DFT results

Compound & Symmetry & Functional & Computed smallest valence-to-conduction band separation at the same k-point [eV] & Computed fundamental gap including spin–orbit effects [eV] & Computed minimum direct band gap with spin-orbit coupling [eV] \\
\hline
rhombohedral Ba2BiLuO6 & R-3 & hybrid DFT (HSE06) & 3.52 & 3.38 & 3.56 \\